[r²SCAN+D3(BJ)] Ta2WTe4S2 in Cm (remark: doubtful: the cell and its end members may not have kept one structure): energy relative to the composition-weighted average of Ta₂WTe₆ and Ta₂WS₆ in their C2/m forms = 12.57 meV/atom